Calculated properties

## Si: the Si(001) surface with 2 Ge, 1 Si and 2 H added, structure 063aeb
PBEsol results
energy change from the start: -1.96 eV

## HfO2: monoclinic HfO2 with 2 C and 2 F added, and 2 O removed, structure 428e33
PBEsol results
energy change from the start: -0.56 eV